Computed values

- MFM capacitor at V = 0 (film: Pca21 Hf0.5Zr0.5O2 (001), both electrodes: TiN (111) with N termination), 8 cation planes thick, ordered alloy, rock-salt TiN strained to fit the film, abrupt single-domain model, polarization counted from cubic fluorite, with 1/2 O added and 1/2 H added for each outermost cation at its top interface, polarized away from the top interface: LDA on r2SCAN+rVV10 geometries (remark: the same calculation in HSE06 missed its lab check; an electrode reconstructed) Schottky barrier for electrons Φ_Bn (P away from the contact) 2.90 eV, φ_Bn at the interface where P points from the film into the electrode 3.91 eV, hole injection barrier at the electrode from which the polarization points away 1.15 eV, hole SBH at the interface on the head side of the polarization vector 0.13 eV
- ferroelectric o-phase (Pca21) Hf0.5Zr0.5O2 (111) layer between two grounded Ru (0001) contacts, 6 cation planes thick, ordered alloy, hcp Ru strained to fit the film, abrupt single-domain model, polarization counted from cubic fluorite, with V in place of all the outermost cations and 1/2 O added for each outermost cation at its top interface, polarized away from the top interface: PBEsol with a finer k-mesh on r2SCAN+rVV10 geometries (remark: the same calculation in HSE06 missed its lab check; sensitive to spin) Schottky barrier for electrons Φ_Bn (P away from the contact) 1.79 eV, φ_Bn at the interface where P points from the film into the electrode 1.78 eV, hole injection barrier at the electrode from which the polarization points away 2.18 eV, hole SBH at the interface on the head side of the polarization vector 2.19 eV